hexagonal PbS in P6_3/mmc | vdW-DF-cx | hole conductivity effective mass (directional harmonic mean): 0.269 mₑ; vs expt.: PbS (halite, Fm-3m): hole mass 0.1 m_e (density-of-states)
trigonal InAlP2 in P3m1, (0001) plane strained biaxially by +0.8% | GLLB-SC | hole conductivity effective mass (directional harmonic mean): 0.368 mₑ
tetragonal Sc3AlN4 in I4/mmm, (001) plane strained biaxially by +0.5% | LAK | hole conductivity effective mass (directional harmonic mean): 0.372 mₑ
In2AlP2As in P3m1 | r2SCAN+rVV10 | hole conductivity effective mass (directional harmonic mean): 0.212 mₑ